Al$_2$B$_2$N$_3$As(010) surface (Cm), film thickness 4.0 Å | HSE06 (remark: doubtful: a label or description may not fit the structure that was computed) | theoretical band gap 1.81 eV
MgY$_2$Cu$_2$(100) surface (P4/mbm), film thickness 3.8 Å | HISS+SOC | theoretical band gap 0.00 eV
Mg$_2$LaZn$_2$Sn$_2$, (11$\bar{2}$0) surface slab, ~9 Å thick, indexed on the ordered crystal's axes, outermost Mg replaced by Li | HSE06 | theoretical band gap 0.00 eV
NbAsO$_5$(100) surface (P4/n), film thickness 6.6 Å | PBEsol | theoretical band gap 2.80 eV